Relaxed structures from a DFT study of SiH2Cl2 adsorbed on Co/Si-terminated CoSi2(110)

They can include metastable forms and reference structures, such as a clean host or a free molecule. Learned potentials proposed many of the starting structures, and made any amorphous part.

A slab (Cl2Co30H2Si61), relaxed in rev-vdW-DF2 with the first 54 atoms held:
95
Lattice="11.3475 0 0 -3.7825 10.6985 0 0 0 25" pbc="T T F"
Co 0 0 6
Si 6.935 0.446 6
Si 9.456 1.337 6
Co 5.043 1.783 6
Si 0.63 2.229 6
Si 3.152 3.12 6
Co -1.261 3.566 6
Si 5.674 4.012 6
Si 8.195 4.904 6
Co 3.783 5.349 6
Si -0.63 5.795 6
Si 1.891 6.687 6
Co -2.522 7.132 6
Si 4.413 7.578 6
Si 6.935 8.47 6
Co 2.522 8.915 6
Si -1.891 9.361 6
Si 0.63 10.253 6
Si 1.261 0.446 7.891
Co 8.195 0.892 7.891
Si 3.783 1.337 7.891
Si 6.304 2.229 7.891
Co 1.891 2.675 7.891
Si 8.826 3.12 7.891
Si 0 4.012 7.891
Co 6.935 4.458 7.891
Si 2.522 4.904 7.891
Si 5.043 5.795 7.891
Co 0.63 6.241 7.891
Si 7.565 6.687 7.891
Si -1.261 7.578 7.891
Co 5.674 8.024 7.891
Si 1.261 8.47 7.891
Si 3.782 9.361 7.891
Co -0.63 9.807 7.891
Si 6.304 10.253 7.891
Co 0 0 9.783
Si 6.935 0.446 9.783
Si 9.456 1.337 9.783
Co 5.043 1.783 9.783
Si 0.63 2.229 9.783
Si 3.152 3.12 9.783
Co -1.261 3.566 9.783
Si 5.674 4.012 9.783
Si 8.195 4.904 9.783
Co 3.783 5.349 9.783
Si -0.63 5.795 9.783
Si 1.891 6.687 9.783
Co -2.522 7.132 9.783
Si 4.413 7.578 9.783
Si 6.935 8.47 9.783
Co 2.522 8.915 9.783
Si -1.891 9.361 9.783
Si 0.63 10.253 9.783
Co 1.875 2.685 11.601
Co 6.965 4.452 11.634
Co 0.629 6.211 11.631
Co -0.613 9.812 11.62
Si 1.266 0.447 11.672
Si 3.768 1.355 11.694
Si 6.274 2.253 11.706
Si 8.86 3.148 11.716
Si -0.023 4.005 11.713
Si 2.539 4.895 11.715
Si 5.045 5.762 11.705
Si 7.583 6.687 11.688
Si -1.26 7.585 11.666
Co 5.657 8.009 11.672
Si 1.262 8.448 11.689
Si 3.77 9.357 11.689
Si 6.316 10.229 11.667
Co 8.2 0.91 11.756
Si 9.607 1.384 13.449
Si 6.783 0.419 13.467
Co -2.491 7.12 13.547
Si 4.347 7.54 13.51
Si 6.992 8.476 13.496
Si -1.85 9.352 13.529
Co -3.753 10.688 13.533
Co 4.978 1.837 13.562
Si 0.724 2.206 13.574
Si 3.015 3.086 13.597
Si 5.754 4.048 13.576
Si 8.181 4.91 13.562
Co 3.793 5.296 13.584
Si -0.57 5.872 13.573
Si 1.846 6.646 13.581
Co 2.491 8.9 13.554
Si 0.57 10.264 13.572
Co -1.235 3.572 13.72
H -0.332 4.503 14.635
Si 9.508 3.103 15.845
Cl 7.993 1.619 16.172
H -0.74 2.547 16.688
Cl 8.816 4.743 16.951
